DFT results

Li<sub>2</sub>V<sub>2</sub>Os<sub>2</sub>SnPb (space group P-4m2, tetragonal)
functional: PET-MAD-S 1.6+D3(BJ) (machine-learned potential)
mixing energy relative to LiVOsSn and LiVOsPb in the F-43m structure: -2.091 meV per atom

MgLaCuGa (space group F-43m, cubic), neutral antisite Ga on the Mg sublattice, 32-atom host supercell, chemical potentials taken from the elemental phases
functional: PET-OMAD-S (machine-learned potential)
defect formation enthalpy ΔH<sub>f</sub>: 0.0 eV

HfTi4N4 (space group I4/m), (001) surface, 8.4 Å film
functional: r2SCAN
density of states within about 0.2 eV of the Fermi energy: 0.453 states/eV per atom

CoS26 (space group P1)
functional: rVV10
largest atomic spin magnetic moment: 0.935 μB

rhombohedral intermetallic MgLaAu₄Zn₂ (space group R3̄m), Mn incorporated on the Mg sublattice, 1 of 4 replaced
functional: HSEsol
density of states within about 0.4 eV of the Fermi energy: 0.369 states/eV per atom
spin polarisation near the Fermi level: -1.75 %
total spin magnetic moment of the cell: 4.367 μB
largest atomic spin magnetic moment: 4.442 μB

Nb3Ge2 (space group P4/mbm), (100) surface, 13.6 Å film
functional: r2SCAN+D3(BJ)
surface formation energy: 2.6 J/m^2

Na4UO5 (space group I4/m), neutral O vacancy (5-fold site), 40-atom cell, from the pure elements
functional: SevenNet-0 (machine-learned potential)
defect formation enthalpy ΔH<sub>f</sub>: 4.3 eV

TaNbSn (space group I4mm, tetragonal), (100) surface plane, film thickness 12.3 Å
functional: HSE06
density of states within about 0.2 eV of the Fermi energy: 0.402 states/eV per atom

YNb<sub>2</sub>Ru<sub>3</sub> (space group P4/mmm, tetragonal), (110) surface plane, film thickness 6.7 Å
functional: PBEsol
density of states within about 0.2 eV of the Fermi energy: 0.869 states/eV per atom

Rb2TlBr3 (space group Immm), (001) surface, 21.5 Å film
functional: LDA
ionisation energy: 5.1 eV

PtSeS (space group P2/m, monoclinic)
functional: r2SCAN
remark: doubtful: it includes the strain energy of another functional's geometry
ΔE<sub>f</sub>: -0.4 eV/atom

Sr<sub>5</sub>InGe<sub>2</sub> (space group Fmmm, orthorhombic)
functional: r2SCAN
density of states within about 0.4 eV of the Fermi energy: 0.712 states/eV per atom

Mg<sub>3</sub>RhPt<sub>2</sub> (space group P-3m1, trigonal), Cd dopant on a Mg site (next to 4 Pt and 4 Rh), substituted fraction x = 1/24
functional: r2SCAN+SOC
density of states within about 0.4 eV of the Fermi energy: 0.236 states/eV per atom

BaCrS<sub>3</sub> (space group P6<sub>3</sub>/mmc, hexagonal)
functional: PBEsol
ΔE<sub>f</sub>: -1.3 eV/atom

Mn<sub>2</sub>Bi<sub>3</sub> (space group R-3c, rhombohedral), (0001) surface plane, film thickness 8.7 Å
functional: PBEsol+DMFT
largest persistent d-electron local moment in the paramagnet: 3.953 μB
maximum short-time (τ = 0) d-shell moment: 4.008 μB

Cs<sub>2</sub>BaI<sub>4</sub> (space group C2/m, monoclinic), (010) surface plane, film thickness 10.2 Å
functional: HSE06
calculated VBM–CBM gap: 4.5 eV